realgar (As4S4) (space group P21/c) by r²SCAN's bands fitted to HSE06's (with spin-orbit coupling) => band gap of the bands used, in HSE06 with spin-orbit coupling, negative for an overlap 2.54 eV
Cu2CdSiS4 (space group I-42m), (001) surface by r²SCAN => ionization potential 5.1 eV
NiCr2O7 (nickel dichromate) (space group #14) by r²SCAN+U => bulk modulus 24 GPa
LaGaN2 (space group #19) by r²SCAN => volume 14 Å³ per atom